Within phonons at Γ and the response to a field (r²SCAN), CuCdGaS$_{3}$ [Cm, no. 8] is found to have a total (electronic + ionic) dielectric constant passed to AMSET of 10.3 and an effective polar phonon energy of 34 meV.